Within MACE-MPA-0 (machine-learned potential), RuS$_{2}$ (space group P4$_{2}$/mnm) (remark: without LO-TO splitting) is found to have a highest phonon wavenumber at q = 0 (without LO–TO splitting) of 380 1/cm.
MgTiO$_{3}$ (space group Cmc2$_{1}$) was studied in r²SCAN+D3(BJ), where its harmonic average of the effective mass of holes over crystal directions equals 1.587 m0.
Within PBEsol, CdTi$_{2}$Mo (space group P4/mmm) (cell parameters taken from MgTi$_{2}$Mo) (remark: doubtful) is found to have an intraband plasma frequency ω$_{p}$ (E ∥ c) of 4.087 eV.
Zr$_{2}$TaNbGe$_{2}$ (space group Immm) ((001) in-plane biaxial strain of +3%) was studied in PBEsol, where its mean atomic volume equals 19.0 A^3/atom.
A15 V3Au (space group Pm-3n) was studied in GW (G0W0@PBEsol), where its electronic density of states near the Fermi level (within about 0.2 eV) equals 1.666 states/eV per atom.
Pd$_{3}$Pt$_{3}$Cu$_{2}$ (space group Immm) was studied in OFR2, where its mean atomic volume equals 14.0 A^3/atom.
Within PET-OMat-S (machine-learned potential), Ba$_{2}$Au$_{2}$Ag$_{2}$Sn$_{3}$Ge (space group C2) is found to have a mean atomic volume of 26.6 A^3/atom.
Mg3Rh3Ge (space group R-3m) was studied in PBEsol, where its electronic density of states near the Fermi level (within about 0.2 eV) equals 0.183 states/eV per atom, its G$_{VRH}$ equals 68.89 GPa, its E$_{VRH}$ equals 174.7 GPa, its single-crystal elastic constant C11 equals 234.4 GPa, its single-crystal elastic constant C12 equals 87.47 GPa and its single-crystal elastic constant C13 equals 75.72 GPa.
Cu2CrS4 (space group P-42m) (+2% biaxial strain in the (001) plane, other dimensions held) was studied in r²SCAN+rVV10, where its min. optical phonon freq. at Γ (imag. as negative) equals 96.33 1/cm.
Within PBEsol, Ag (space group Fm-3m) is found to have an intrinsic resistivity at 300 K of 1.6 micro-ohm cm. In the lab, it shows a resistivity of 1.6 μΩ cm (300 K).
Ir$_{2}$CuGa (space group Fm-3m) (cell parameters taken from Ir$_{2}$CuAl) was studied in PBEsol, where its electronic density of states near the Fermi level (within about 0.2 eV) equals 0.987 states/eV per atom and its mean Fermi velocity ⟨v$_{F}$⟩ equals 3.755 10⁵ m/s.
CsKBaMnBr6 (space group P3m1) was studied in rSCAN, where its maximum local spin moment equals 4.550 Bohr magnetons.
Within HSE06, MoSi$_{2}$C$_{3}$ (space group P6$_{3}$mc) is found to have a min. optical phonon freq. at Γ (imag. as negative) of 79.73 1/cm.
Within HSE06, Ti$_{2}$ZnN (space group C2/m) is found to have an electronic density of states near the Fermi level (within about 0.4 eV) of 0.397 states/eV per atom.
Within HSE06, KLuSe$_{2}$ (space group P-3m1) ((10-10) in-plane biaxial strain of -1%) is found to have a computed minimum direct energy gap of 3.454 eV.
ZrNi$_{2}$Si$_{2}$ (space group I4/mmm) (+1.5% strain along [001], no Poisson relaxation) was studied in r2SCAN, where its phonon-limited basal-plane resistivity at 300 K equals 16.88 micro-ohm cm, its phonon-limited electrical resistivity ρ$_{c}$ at 300 K equals 9.065 micro-ohm cm, its λ$_{ep}$ equals 0.298 and its electron mean free path λ (300 K) equals 8.274 nm.